* intermetallic LaY$_{2}$Cu$_{2}$Al$_{7}$ (C2/m), neutral antisite La on the Y sublattice, relative to the pure elements, supercell of 36 atoms: PET-OMat-S (machine-learned potential) formation energy 0.34 eV